Calculated properties

NaCdPS₄ in I4̄, (100)-oriented surface, 9.6 Å slab by LDA -> electron affinity 3.24 eV
GaAl4N5 in I4/m, (110) surface, 9.1 Å film by r²SCAN -> electron affinity 2.49 eV
ordered Cd₀.₂₅Hg₀.₂₅Zn₀.₅Te in Cm, (010)-oriented surface, 4.4 Å slab by PBEsol+D3(BJ) -> electron affinity 3.03 eV
ordered ZnSe₀.₂Te₀.₈ in I4̄m2, (100)-oriented surface, 8.5 Å slab by vdW-DF2 -> electron affinity 4.14 eV
Bi3Sb3S4Te5 in P1, sheet, 2 layers by SCAN (remark: doubtful) -> electron affinity 4.37 eV
silver sulfide AgS₂ in Fmmm, 2D sheet, 2-layer stack by r²SCAN+D3(BJ) -> electron affinity 5.38 eV
ordered Sn₀.₈Ge₀.₂S₀.₈Se₁.₂ in Cm, 2D sheet, 1 ML by HISS -> electron affinity 5.33 eV
TaNbO5 in P21/m, (010) surface, 9.6 Å film by HSE06@PBE -> electron affinity 3.29 eV